First-principles data

We ran SOGGA on CoRhW2 (I4/mmm) and found that its DOS near EF (about ±0.2 eV) is 0.507 states/eV per atom and its mean Fermi velocity ⟨vF⟩ is 6.357 10⁵ m/s.